Calculated properties

compound & case & functional & surface energy [J/m2] \\
\hline
Heusler Co2NbAl(110) surface & terminated by Co2NbAl over Co2NbAl & r2SCAN & 2.6 \\